Compound & Space group & System & Functional & Remark & Result \\
\hline
O_i at the t-WSi2(110)/3C-SiC(111) CSL interface (Si-terminated SiC) & - & area per solute 0.71 nm², supercell with 4:9 surface cells, rotation angle 0.2°, in-plane strains in SiC of -1.7% and -2.5% & r2SCAN & this method missed its lab check; an idealized interface, with no sites tried inside the SiC & Rice-Wang change in the work of separation per solute atom (negative if embrittling) (solute on the WSi2 fracture surface) -0.13 eV; change in the work of separation per area (solute on the WSi2 fracture surface) -0.03 J/m² \\
clean NiSi(010) (Pnma setting, b the shortest axis) & - & Si atom (in H7NSi3; bonded to 2 H and N, and to Si and Ni of the surface) of reacted trisilylamine (split into H7NSi3 (on Ni and Si), H (on Si) and H (on Ni)), coverage = 0.89/nm2 & RPBE ΔSCF on r2SCAN+rVV10 geometries & its lab check passed, but had no case like this; the thin slab distorts; the surface is metastable, as it has a lower form; other products may be lower & core-level Si 2p3/2 binding energy (from the Fermi level, calibrated to one measured line) 100.64 eV; core-level Si 2p3/2 binding-energy shift (relative to the substrate's own line) 0.97 eV \\
the gas-phase dissociative ionization e⁻ + SeH(OtBu) → Se(OtBu)⁺ + H + 2 e⁻ & - & - & CCSD(T)//ωB97X-D3(BJ) & not checked against measurements & thermochemical threshold energy at 0 K 11.19 eV \\
monoclinic ZrO2 (P21/c) missing 1.56% of its O atoms, with the resulting vacancies uncompensated & - & constrained to polar-phase (001) (ε_biaxial = +2%), own most stable orientation, Zr32O63 per cell & r2SCAN+rVV10 & - & monoclinic angle 99.6 degrees; volume per cation site 35.27 Å³; mean in-plane stress (positive if tensile) 0.1 GPa \\
CH3CCHCCH2 on Co/Si-terminated CoSi(100) & - & - & rev-vdW-DF2 & - & shortest bond from adsorbate C to surface Si 1.89 Å; shortest bond from adsorbate C to surface Co 2.01 Å; C-H bond length within the adsorbate 1.15 Å; longest C-C bond length within the adsorbate 1.52 Å \\
gaseous AlH2(NCO) & - & name: dihydrido(isocyanato)aluminium & r2SCAN-D4//ωB97X-D3(BJ) & not checked against measurements & vertical ionization energy 10.23 eV; adiabatic ionization energy 10.22 eV; vertical electron affinity 0.44 eV; adiabatic electron affinity 0.85 eV; anion vertical detachment energy 1.69 eV \\
gas-phase dissociative ionization e⁻ + RuCp(CO)2 → Ru(CO)2 + Cp⁺ + 2 e⁻ & - & - & B2GP-PLYP-D3(BJ)//ωB97X-D3(BJ) & not checked against measurements & thermochemical threshold energy at 0 K 12.35 eV \\
Si & Fd-3m & In on Si's site at the 90° Shockley partial, Burgers vector 1/6⟨112⟩, line along ⟨110⟩, glide plane (111), core structure: glide set, with the single-period reconstruction, one defect per 15.4 Å of line & r2SCAN & this method missed its lab check & binding energy to the dislocation (positive if they attract, charge -1) 0.72 eV; binding energy to the dislocation (positive if they attract, charge 0) 0.65 eV \\